First-principles data

GGA-PBEsol run on inverse Heusler Fe2CoGe, Pd substitutional on Co (Pd_Co), 1 in 8 finished: density of states N(E) averaged over approximately E_F ± 0.4 eV = 0.636 states/eV per atom, spin polarization ratio near the Fermi energy = -10.41 %, M_tot per cell = 40.99 Bohr magnetons, maximum local spin moment = 2.671 Bohr magnetons
r²SCAN run on Y4IrTe3 [Cmmm, no. 65] finished: unit-cell parameter a = 8.851 angstrom, unit-cell parameter b = 12.30 angstrom, c-axis lattice parameter = 4.215 angstrom
revM11 run on eulytite (bismuth orthosilicate), Re substitutional on Si (Re_Si), 1 in 6 finished: computed HOMO-LUMO gap = 7.524 eV, M_tot per cell = 1 Bohr magnetons, maximum local spin moment = 0.893 Bohr magnetons
GGA-PBEsol run on magnesium selenate (MgSeO4) [I-4, no. 82], (100) facet, 8.1 Å film finished: mean NN distance = 1.707 angstrom, extent of the slab's atomic coordinates along the surface normal = 6.682 angstrom, shortest interatomic distance d_min = 1.601 angstrom
SOGGA run on HgZn4STe4 [Imm2, no. 44], (100) facet, 8.5 Å film (remark: doubtful: it includes the strain energy of another functional's geometry) finished: surface energy σ = 0.3 J m⁻²
r²SCAN+rVV10 run on YNiP2 [I-4m2, no. 119] finished: ΔE_f = -1.2 eV atom⁻¹
r²SCAN run on SrPt2In3 [Cmcm, no. 63], (110) facet, 6.7 Å film finished: E_vac − E_F = 2.3 eV
WC run on La4Ag2O [I4/mmm] finished: density of states N(E) averaged over approximately E_F ± 0.4 eV = 0.900 states/eV per atom
optB88-vdW run on HfCo4Ag [F-43m] finished: density of states N(E) averaged over approximately E_F ± 0.4 eV = 1.259 states/eV per atom, spin polarization ratio near the Fermi energy = -58.57 %, maximum local spin moment = 1.231 Bohr magnetons
WC run on MgAlB4 [P6/mmm, no. 191], Sn substitutional on Mg (Sn_Mg), 1 in 4 (remark: doubtful: it includes the strain energy of another functional's geometry) finished: energy of substitution = 2.8 eV
GGA-PBEsol run on Ti3Ga2N [P4132, no. 213], neutral missing Ga atom (v_Ga), 24-atom cell, from the pure elements finished: energy of formation = 2.5 eV
SG4 run on ZrAgCu [P-6m2, no. 187], Sc substitutional on Zr (Sc_Zr), 1 in 12 (remark: doubtful: it includes the strain energy of another functional's geometry) finished: energy of substitution = 0.1 eV
r²SCAN run on Sc5InN6 [Pmmm, no. 47] finished: unit-cell parameter a = 3.205 angstrom, unit-cell parameter b = 4.528 angstrom, c-axis lattice parameter = 9.586 angstrom
PET-OMAD-S (machine-learned potential) run on Y4SeS2 [R-3m, no. 166] (remark: without LO-TO splitting) finished: maximum zone-center phonon frequency (no LO-TO splitting) = 312 cm-1
PET-OMat-S (machine-learned potential) run on Sc2Ge2Se5 [Cm, no. 8] finished: cell volume per atom = 24 Å³ per atom
HSE run on YScAu2Ge2 [P3m1], (11-20) surface, 4.4 Å film (remark: doubtful: it includes the strain energy of another functional's geometry) finished: surface energy σ = 1.2 J m⁻²